DFT results

rev-vdW-DF2 gives the reaction AlHF2* → AlF2* + H* on Al/Rh-terminated RhAl(110) a Al-H distance in the transition state (breaking bond) of 2.61 Å, a magnitude of the transition state's imaginary frequency (rigid slab) of 271 cm-1, a net Bader charge on the adsorbate in the transition state of 0.08 e and a zero-point correction to the forward barrier of -0.04 eV.